Compound, Symmetry, Case, Method, Remark, Valence band maximum below the vacuum level [eV]
cotunnite-type CaH2 (010) surface, -, 5.3 Å film, r2SCAN meta-GGA, -, 4.74
epsilon-InSe, -, "sheet, 3 layers", PBE+D3, -, 5.49
Bi2Sb2SeTe2S3, -, "Si_Sb (3-fold site) in a sheet, 25% Si", r2SCAN meta-GGA, -, 5.26
ZnBaPF (100) surface, P4/nmm, 6.3 Å film, HSE06@PBE, -, 4.24
In4P2AsSb, Cm, "(010) surface, 4.4 Å film", r2SCAN meta-GGA, -, 5.37
BiSbTe3, -, "neutral Bi-on-Sb antisite in a sheet, 20-atom cell", GGA-PBE, -, 5.24
Al2O3 (11-20) surface, R-3, 4.8 Å film, r2SCAN meta-GGA, -, 7.23
CoSbS (001) surface, P213, 11.5 Å film, DFT-LDA, -, 4.79
ScSbSe2Te, -, sheet, HSE06 hybrid DFT, doubtful, 4.96
O1-NiO2, -, "sheet, 2 layers", HSE06 hybrid DFT, -, 9.47
ZnHg2TeS2 (100) surface, Imm2, 8.6 Å film, HSE06 hybrid DFT, -, 6.08
Al2GaIn2Sb5 (100) surface, Imm2, 9.1 Å film, GGA-PBE, -, 4.70